Calculated properties

Q: What does PW6B95-D3(BJ)//ωB97X-D3(BJ) give for the product complex of the gas-phase protolysis Ir(acac)(cod) + CH3OH → Ir(CH3O)(cod) + Hacac (singlet; Hacac: acetylacetone (enol), acac: acetylacetonate, cod: 1,5-cyclooctadiene) (remark: not checked against measurements)?
A: The enthalpy change from the free reactants at 298 K is 61.6 kJ/mol.

Q: What does PW6B95-D3(BJ)//ωB97X-D3(BJ) give for the reactant complex of the gas-phase reaction CH3C(O)OH + Si(OH)3(Si(OH)3) → SiH(OH)3 + Si(OH)3(OC(O)(CH3)) (singlet; second reactant: a molecular model of an oxygen vacancy, which is an Si-Si bond; surface modeled: silica) (remark: not checked against measurements)?
A: The enthalpy change from the free reactants at 298 K is -52.4 kJ/mol.

Task: estimate the PW6B95-D3(BJ)//ωB97X-D3(BJ) result for the pre-reactive complex for the protonolysis reaction GeCl₄ + N₂H₄ → GeCl₃NHNH₂ + HCl in the gas phase (S = 0) (remark: not checked against measurements).
Answer: enthalpy change from the free reactants at 298 K -34.4 kJ/mol

Q: What does PW6B95-D3(BJ)//ωB97X-D3(BJ) give for the reactant complex of the gas-phase abstraction MoO2I2 + H → MoO2I + HI (doublet) (remark: not checked against measurements)?
A: The enthalpy change from the free reactants at 298 K is -57.8 kJ/mol.